hydrogenated amorphous SiCN with 39 atomic percent hydrogen (simulated as Si36N22C28H54), reaction Si-C + HF → Si-F + H-C of one molecule with one Si-C bond, lowest found in a search over such bonds / rev-vdW-DF2 on r2SCAN+rVV10 geometries (remark: the same calculation in r2SCAN+rVV10 missed its lab check on reaction energies; the glass is a bond-switching model) / product-state energy with the free molecule plus empty glass as the zero of energy (negative = more stable) -2.42 eV